{"formula": "NiBa2Te3O12", "sg": "R-3m", "xc": "r²SCAN+U", "Ba-site Vzz [×10²¹ V/m²]": 1.94, "ηQ(Ba)": 0.00, "Ba quadrupolar coupling constant CQ (absolute value) [MHz]": 11.1, "Ba NQR frequency ν_NQR (highest line) [MHz]": 5.54, "Ni-site Vzz [×10²¹ V/m²]": 1.11, "ηQ(Ni)": 0.01}